Computed values

HSE06 on r2SCAN geometries run on amorphous InGaZnO4 (cooled at 3 K/ps), Zn atom (bonded to 4 O at 1.92 to 2.04 Å), defect-free, quenched sample 3 (remark: such values missed their lab check; a learned potential made the glass) finished: quadrupole coupling C_Q of ⁶⁷Zn = -24.6 MHz